DFT results

Crystal  Space group  Case  Functional  Remark  N(E) within ~0.4 eV of EF [states/eV per atom]
NbW2Al  #71  -  LDA  -  0.878
Pd7Ag5  #25  V_Pd (q = 0) center (site 3 of 5), 36-atom host supercell  r²SCAN  -  0.783
HfZrTa2Se8  #8  W_Ta center (site 2 of 2), 1/4 substitution  r2SCAN-L  -  0.366
NbRh  P4/mmm  In substituting for Nb, 1 in 16  r²SCAN  -  0.794
Os2O2BrCl3  #5  -  LDA  doubtful  0.248
W2RuCuAl4  #25  V_Al (q = 0) center (next to 6 Al, 2 Ru and 4 W), 32-atom host supercell  HSEsol  -  0.328
LaScAl2  #225  Sc_La (q = 0) center, 64-atom host supercell  rev-vdW-DF2  -  0.536
Ca2RhPdN  #123  Pd_Ca (q = 0) center, 40-atom host supercell  PBEsol  -  0.447